DFT results

HSE06 ΔSCF on r²SCAN+rVV10 geometries predicts that a Ga atom (bonded to 3 C, and to N of the surface) of intact adsorbed GaMe3 on bare GaN(10-10) (coverage 1.01 per nm²) (remark: not checked against measurements; at best metastable, as a reacted form is lower) has a Ga 2p3/2 CLS (ref. Ga bound to 3 C in GaMe3 gas) of -2.31 eV.